DFT results

Compound, System, Functional, Remark, Result
H-passivated Si(110) (initially one H per top-layer Si) with HF added at a coverage of 4.8 nm⁻², "recoil ejection of F from the surface, outermost F atom with 1 F-Si bond to the surface, 8.576 eV recoil along the outward surface normal, 1.25 nm² cell, 0 K, single trajectory", r²SCAN molecular dynamics, -, restoring force on the fluorine atom at t = 6 fs 4.47 eV/Å; restoring force on the fluorine atom at t = 13.03 fs 3.58 eV/Å; restoring force on the fluorine atom at t = 20.03 fs 2.61 eV/Å; restoring force on the fluorine atom at t = 30.53 fs 1.34 eV/Å; restoring force on the fluorine atom at t = 41.03 fs 0.78 eV/Å; restoring force on the fluorine atom at t = 54.53 fs 0.46 eV/Å
"aminated monoclinic HfO2(001), with 3.8 bridging NH2 and 3.8 bridging OH per nm², then modified (added HF: 5.7 per nm²)", "recoil ejection of F from the surface, single trajectory, F bonded to 1 surface Hf atom and 2.32 Å lower than the highest atom, given 8.616 eV of kinetic energy along the outward normal, 1.06 nm² supercell, T = 0 K", r²SCAN molecular dynamics, the fragment may still share charge with the slab where its flight was stopped, restoring force on the fluorine atom at t = 5.87 fs 2.48 eV/Å; restoring force on the fluorine atom at t = 12.2 fs 2.00 eV/Å; restoring force on the fluorine atom at t = 17.88 fs 1.22 eV/Å; restoring force on the fluorine atom at t = 25.07 fs 0.81 eV/Å; restoring force on the fluorine atom at t = 31.29 fs 0.71 eV/Å; restoring force on the fluorine atom at t = 39.08 fs 0.76 eV/Å